trigonal Si₂As₂Te₅ in P3̄m1 / r²SCAN+D4 / width of the hyperbolic range of photon energy: 0.00 eV / chroma C*: 4 / lightness L*: 88 / redness a*: -2 / yellowness b*: -4 / share of sunlight that a flat surface absorbs: 26 %
W4N8H7 in R3m / DFT (r2SCAN) / width of the hyperbolic range of photon energy: 0.34 eV / chroma C*: 8 / lightness L*: 62 / redness a*: -8 / yellowness b*: 2 / least plasma energy over polarisations: 0.17 eV